Ca<sub>2</sub>PbBr<sub>6</sub> (No. 12), free-standing 2D crystal, number of layers: 2 by rVV10 => electron affinity 3.69 eV
Sr<sub>5</sub>N<sub>2</sub>Se<sub>2</sub>(100) (No. 12), 11.5 Å thin film by vdW-DF-cx => electron affinity 1.89 eV
Cs<sub>2</sub>MgSnTe<sub>4</sub>(100) (No. 121), 13.6 Å thin film by LAK => electron affinity 3.57 eV
Sc<sub>2</sub>Ga<sub>3</sub>AlN<sub>6</sub>(010) (No. 65), 19.2 Å thin film by DFT-PBEsol => electron affinity 3.42 eV
MgBe<sub>2</sub>P<sub>2</sub>(11-20) (No. 164), 10.9 Å thin film by DFT-HSE06 => electron affinity 3.50 eV
Fr2HgF2Cl2 (I4/mmm), (100) surface, 5.0 Å film by DFT-HSE06 => electron affinity 2.19 eV
Ga<sub>3</sub>PAs<sub>2</sub>(100) (No. 5), 5.9 Å thin film by MS0 => electron affinity 4.79 eV
SbGaS<sub>2</sub>Te(010) (No. 9), 18.6 Å thin film by DFT-HSE06 => electron affinity 4.16 eV
CsGdTe<sub>4</sub>(100) (No. 125), 10.2 Å thin film by DFT-PBEsol => electron affinity 3.77 eV
LiBaBi (P4/nmm), (100) surface, 10.0 Å film by HISS => electron affinity 2.24 eV
Na<sub>2</sub>ZnSiSe<sub>4</sub>(100) (No. 82), 13.3 Å thin film by HISS => electron affinity 3.05 eV
CdSnO3 (R3c), (11-20) surface, 11.1 Å film by PBEsol+D3 => electron affinity 5.67 eV
SrCu<sub>2</sub>Se<sub>2</sub>(11-20) (No. 164), 6.2 Å thin film by r2SCAN+D3(BJ) => electron affinity 2.32 eV
AlNbO<sub>4</sub>(010) (No. 15), 5.0 Å thin film by DFT-PBEsol => electron affinity 3.54 eV
SrCaHgAs2 (Cmc21), (110) surface, 12.7 Å film by PBEsol+D3 => electron affinity 2.00 eV
In2Po5 (C2/m), sheet, 2 layers by HSE12 => electron affinity 3.75 eV
Al<sub>2</sub>Ge<sub>2</sub>O<sub>7</sub>(001) (No. 15), 4.6 Å thin film by SCAN => electron affinity 2.96 eV
KMnF<sub>4</sub>(010) (No. 14), 11.5 Å thin film by BEEF-vdW => electron affinity 4.36 eV
MgH<sub>2</sub>OCl<sub>2</sub>(100) (No. 62), 13.2 Å thin film by DFT-HSE06 => electron affinity 1.98 eV
Mg2HgZnS4 (I-42m), (100) surface, 14.2 Å film by DFT-PBEsol => electron affinity 4.17 eV
CdZnS2 (P-4m2), (100) surface, 13.8 Å film by DFT-HSE06 => electron affinity 3.84 eV
Y<sub>2</sub>AuP<sub>2</sub>O(110) (No. 12), 3.8 Å thin film by SG4 => electron affinity 4.30 eV
Cd<sub>2</sub>HgS<sub>2</sub>Se(100) (No. 36), 18.9 Å thin film by HISS => electron affinity 4.41 eV
monoclinic FeAsO4 (P21/c), (001) surface, 11.0 Å film by r2SCAN+rVV10 (remark: not the ground state) => electron affinity 6.20 eV
Rb<sub>2</sub>NbO<sub>3</sub>F, film with its surfaces parallel to the (100) planes, roughly 10 Å in thickness, outermost Rb sites occupied by Na by DFT-PBEsol => electron affinity 3.77 eV
PbAl<sub>2</sub>ZrO<sub>6</sub>(10-10) (No. 164), 6.0 Å thin film by DFT-HSE06 => electron affinity 2.59 eV
HgPbO<sub>3</sub>(11-20) (No. 148), 11.6 Å thin film by DFT-HSE06 => electron affinity 6.42 eV
AuAsO4 (I-4), (100) surface, 6.0 Å film by PBEsol+D3(BJ) => electron affinity 6.09 eV
CaAg<sub>2</sub>GeS<sub>4</sub>(100) (No. 23), 6.8 Å thin film by DFT-r2SCAN => electron affinity 4.21 eV
NaCuC<sub>2</sub>(110) (No. 123), 15.8 Å thin film by PBEsol+D3(BJ) => electron affinity 4.01 eV
MgCd<sub>2</sub>Se<sub>3</sub>(10-10) (No. 164), 13.7 Å thin film by DFT-PBEsol => electron affinity 5.46 eV
GdO<sub>2</sub>(010) (No. 12), 3.9 Å thin film by DFT-PBEsol => electron affinity 2.07 eV